{"compound": "atomic N adsorbed on amorphous SiO2 with 4.1 Si-CH3 per nm²", "system": "0.69/nm² coverage", "method": "HSE06-D3//r2SCAN+rVV10", "remark": "not checked against measurements; one small patch, and a learned potential made the glass; at best metastable, as a reacted form is lower in r2SCAN+rVV10; a bond of the surface opens", "adsorption energy (negative if bound) [eV]": -0.96, "adsorption energy (against half a free N2 molecule) [eV]": 3.94}